Calculated properties

## t-Hf$_{0.5}$Zr$_{0.5}$O$_2$:Yb (P42/nmc) with 6.25% Yb on the cation sublattice and 1.56% charge-compensating V_O on the O sublattice, zero stress, one Hf$_{15}$Zr$_{15}$Yb$_2$O$_{63}$ special quasirandom structure (SQS)
r2SCAN+rVV10 results
remark: not checked against measurements
pseudocubic short-axis length: 5.076 Å
intermediate-length cell edge in the pseudocubic setting: 5.082 Å
largest pseudocubic lattice parameter: 5.164 Å